Calculated properties

When Ca2CdWO6 in R3 is calculated with DFT (r2SCAN), the net magnetic moment is 0.00 μB per atom.

We ran DFT (r2SCAN) on NaSb(PO4)2 in R-3 and found that its volume is 12.9 Å³ per atom.

We ran DFT (r2SCAN) on pyrite-type rhodium ditelluride and found that its formation energy is -0.43 eV per atom.

We ran DFT (r2SCAN) on NaAcTi2O6 in Amm2 and found that its volume is 12.0 Å³ per atom.